Formula; Space group; Case; Method; Remark; Surface formation energy [J/m^2]
TiCoGe2; P4/nmm; (100) surface, 3.7 Å film; optPBE-vdW; doubtful: it includes the strain energy of another functional's geometry; 1.30
RbCuCl3(1 0 0) surface; I4/mmm; 10.2 Å thin film; DFT (PBEsol); -; 0.19
V4W3Mn(1 1 0) surface; P4/mmm; 8.5 Å thin film; DFT (PBEsol); -; 3.17
BaScAu(1 0 0) surface; P4/nmm; 14.5 Å thin film; HSE12s+SOC; doubtful: it includes the strain energy of another functional's geometry; 0.70
CaGa2SiN4(1 0 0) surface; I-42m; 7.4 Å thin film; HISS+SOC; doubtful: it includes the strain energy of another functional's geometry; 2.63
In3Al2AsSb4(1 0 0) surface; C2; 5.0 Å thin film; hybrid DFT (HSE06); -; 0.72
Rb2CaZn2Se4(0 1 0) surface; C2/m; 6.2 Å thin film; DFT (r2SCAN); -; 0.58
CuNbO3(0 1 0) surface; P-1; 13.5 Å thin film; HISS; doubtful: it includes the strain energy of another functional's geometry; 0.62